According to HISS, an O vacancy with added 2 H near the interface of amorphous HfO2 on amorphous InGaZn4O7 (2.7 Å into the amorphous InGaZn4O7 from interface 1) (remark: one site in one model; shallow levels aren't counted; the passivant doesn't stay bonded at the defect) has a Fermi-level-independent charge state in the band gap of amorphous InGaZn$_4$O$_7$ of 4 e.
At the r2SCAN level, a Zn vacancy decorated with 2 H near the a-Al$_2$O$_3$/a-InGaZn$_4$O$_7$ heterointerface (d$_{int}$ = 2.4 Å (in a-InGaZn$_4$O$_7$, from interface #1)) (remark: one site in one model; shallow levels aren't counted) shows a Fermi-level-independent charge state in the band gap of amorphous InGaZn$_4$O$_7$ of 0.00 e.